Calculated properties

CaAlTiN₃(310) surface in Cc by r²SCAN (remark: may be polar) → E_surf 1.93 J m⁻²
KTlPb in P4/nmm, (001) surface by r²SCAN → E_surf 0.13 J m⁻²
MgAg₂Sn(311) surface in Fm3̄m by r²SCAN (remark: perhaps lowered by a distortion) → E_surf 0.48 J m⁻²
Mg₃GeBr₃(211) surface in Pm3̄m by GGA-PBEsol → E_surf 0.19 J m⁻²